Simulation summary

Task: estimate the r2SCAN+rVV10 result for a regular Hf-O bond near the interface of orthorhombic Hf0.5Zr0.5O2(100) on amorphous SiO2 (0.2 Å into the orthorhombic Hf0.5Zr0.5O2 from interface 1, total charge 0, reaction: among the atoms of Hf-O + H2O, a step that breaks Hf-O, O-Si and O-H and forms O-H) (remark: one path at one site in one model; a more direct path may be much lower; not checked against measurements).
Answer: E<sub>TS</sub> − E(site⁰) − E(H<sub>2</sub>O, gas) -0.28 eV

Task: estimate the r2SCAN meta-GGA result for a regular Si-O bond near the interface of SiO2 on the polar faces of 4H-SiC (0.1 Å into the amorphous SiO2 from interface 1, the Si face, (0001), of 4H-SiC against SiO2, total charge 0, reaction: Si-O + H2O → Si-OH + H-O) (remark: one path at one site in one model; the bonds that change differ from those named; more than one step, with one saddle converged; not checked against measurements).
Answer: E<sub>TS</sub> − E(site⁰) − E(H<sub>2</sub>O, gas) 2.27 eV